Calculated properties

a-In-Zn-O (cation ratio In:Zn = 2:1), Zn atom (bonded to 4 O at 1.91 to 1.96 Å), defect-free, quenched sample 5
functional: r2SCAN with semicore states
remark: such values missed their lab check; a learned potential made the glass
zinc-67 quadrupolar coupling C_Q: 15.4 MHz

amorphous 5:1:6 indium-gallium-zinc oxide, Zn atom (bonded to 4 O; 3.99 Å from the defect) at interstitial H (charge -1; as H on metal; nearest metals Zn at 1.6 Å, Zn at 1.7 Å, In at 3.1 Å, In at 3.4 Å and Zn at 3.4 Å)
functional: DFT-r2SCAN
remark: such values missed their lab check; a learned potential made the glass; usually not the lowest form at this charge; includes a lasting rearrangement of the glass; the sign means little, as η is near 1
zinc-67 quadrupolar coupling C_Q: -15.1 MHz
electric field gradient asymmetry parameter: 0.99

amorphous 3:2:1 indium-gallium-zinc oxide, Zn atom (bonded to 5 O; to 4 O without the defect; 2.65 Å from the defect) at an O vacancy holding two H (charge 0; as two H on metals; the missing O was bonded to 2 In, 1 Ga and 1 Zn; nearest metals Zn at 1.7 Å, Ga at 2.0 Å, In at 2.8 Å, In at 2.8 Å and In at 3.2 Å)
functional: HSE06 on r2SCAN geometries
remark: such values missed their lab check; a learned potential made the glass; includes a lasting rearrangement of the glass
zinc-67 quadrupolar coupling C_Q: 36.8 MHz

a-InGaZnO4 at a low density of 5.24 g/cm³, Zn atom (bonded to 4 O; 3.18 Å from the defect) at interstitial H (charge +1; as a hydroxyl; nearest metals Zn at 2.4 Å, Zn at 2.4 Å, Zn at 2.7 Å, In at 2.8 Å and Ga at 2.9 Å)
functional: DFT-r2SCAN
remark: such values missed their lab check; a learned potential made the glass; includes a lasting rearrangement of the glass
zinc-67 quadrupolar coupling C_Q: -10.5 MHz
electric field gradient asymmetry parameter: 0.33